When a threefold-coordinated Ga atom with one dangling bond and three N neighbours, near the interface between Si3N4 and the polar faces of GaN (0.6 Å into the GaN from interface 1, the Ga face, (0001), of GaN against Si3N4, total charge 0, reaction: Ga-H + H′2 → Ga-H′ + HH′) is calculated with RPBE (remark: one path at one site in one model; not checked against measurements), the initial state (IS) energy with the noninteracting neutral passivated defect and H2 gas molecule as the reference is 1.23 eV, the energy of the transition state with respect to a lone neutral passivated site and a free H2 molecule is 2.39 eV and the product-state energy referenced to the isolated neutral passivated defect and gaseous H2 is 1.23 eV.
When an N dangling bond (backed by two Si) near the interface of Si3N4 on the polar faces of Al0.25Ga0.75N (3.3 Å into the amorphous Si3N4 from interface 1, the metal face, (0001), of Al0.25Ga0.75N against Si3N4, total charge 0, reaction: N-H + H′2 → N-H′ + HH′) is calculated with HISS (remark: one path at one site in one model; not checked against measurements), the initial state (IS) energy with the noninteracting neutral passivated defect and H2 gas molecule as the reference is 0.43 eV, the energy of the transition state with respect to a lone neutral passivated site and a free H2 molecule is 2.50 eV and the product-state energy referenced to the isolated neutral passivated defect and gaseous H2 is 0.43 eV.